Crystal	Symmetry	Case	Method	Remark	Result	expt.
hcp Au	P63/mmc	started as hcp	DFT (r2SCAN)	doubtful: it includes the strain energy of another functional's geometry	total energy with respect to the face-centered cubic phase 2.69 meV/atom	-
body-centered cubic Tc	-	-	LDA (VWN)	doubtful: it includes the strain energy of another functional's geometry	total energy with respect to the face-centered cubic phase 202.7 meV/atom	-
hexagonal close-packed Pt	-	-	DFT-PBEsol	doubtful: it includes the strain energy of another functional's geometry	total energy with respect to the face-centered cubic phase 63.89 meV/atom	-
hcp Ir	P6_3/mmc	-	GFN1-xTB (tight binding)	-	total energy with respect to the face-centered cubic phase 63.26 meV/atom	-
hcp Mo	-	-	spline MEAM (force field)	-	total energy with respect to the face-centered cubic phase 23.05 meV/atom	-
hexagonal close-packed Ni	-	hexagonal close-packed starting structure	PET-OMat-S (machine-learned potential)	-	total energy with respect to the face-centered cubic phase 27.40 meV/atom	-
body-centered cubic Al	-	-	DFT-PBEsol	doubtful	total energy with respect to the face-centered cubic phase 109.4 meV/atom	-
Pd	Cmcm	-	GFN1-xTB (tight binding)	-	total energy with respect to the face-centered cubic phase 82.85 meV/atom	-
Ce	Fm-3m	initial structure: C2/m	PET-OMat-S (machine-learned potential)	-	total energy with respect to the face-centered cubic phase 1.20 meV/atom	-
W	Im-3m	-	GFN1-xTB (tight binding)	-	total energy with respect to the face-centered cubic phase -228.9 meV/atom	-
Ag	Im-3m	-	DFT-PBE	doubtful: it includes the strain energy of another functional's geometry	total energy with respect to the face-centered cubic phase 25.36 meV/atom	-
hcp Cu	P6_3/mmc	-	SevenNet-l3i5 (machine-learned potential)	-	total energy with respect to the face-centered cubic phase -0.29 meV/atom	-
Ru	Im-3m	-	SevenNet-l3i5 (machine-learned potential)	-	total energy with respect to the face-centered cubic phase 68.43 meV/atom	-
Ti	Im-3m	-	SevenNet-0 (machine-learned potential)	-	total energy with respect to the face-centered cubic phase -7.81 meV/atom	-
Sr	C2/m	-	rev-vdW-DF2	-	total energy with respect to the face-centered cubic phase 5.46 meV/atom; Poisson's ratio (Hill) 0.255; longitudinal wave velocity of the polycrystalline aggregate 2.800 km s⁻¹; S-wave velocity of the polycrystalline material 1.607 km s⁻¹; Debye temperature from elastic constants 139.6 K	Sr (Fm-3m): longitudinal speed of sound 2.7 km/s; Sr (fcc, Fm-3m): transverse speed of sound 1530 m/s (298 K); Sr (phase not stated): Debye temperature 147 K (limit as T approaches 0 K); Sr (α (A1), Fm-3m): Poisson's ratio 0.28 (298 K)